Calculated properties

Compound & Space group & Functional & Mo 4d orbital occupancy per atom & Molybdenum 4d band centre (filled states only, Fermi level at zero) [eV] & Os 5d orbital occupancy per atom & Osmium 5d band centre (filled states only, Fermi level at zero) [eV] & B 2p orbital occupancy per atom & Boron 2p band centre (filled states only, Fermi level at zero) [eV] \\
\hline
Mo2OsB2 & #58 & r2SCAN & 5.1 & -3.76 & 6.8 & -3.92 & 2.5 & -5.47 \\